r2SCAN molecular dynamics run on reconstructed m-HfO2(001) (initially bare) with 0.9 O→S substitutions per nm², recoil ejection of HfS from the surface, kick along the outward normal to the group HfS as a whole with ligands that it shared with its neighbours, which has 5 Hf-O and 2 S-Hf bonds to the surface and whose Hf lies 0.88 Å below the highest atom, 1.06 nm² cell at 0 K (remark: not checked against measurements) finished: estimated asymptotic outward kinetic energy of HfO2S for an initial recoil energy of 21.61 eV = 0.35 eV, estimated asymptotic outward kinetic energy of HfO2S for an initial recoil energy of 32.97 eV = 11.96 eV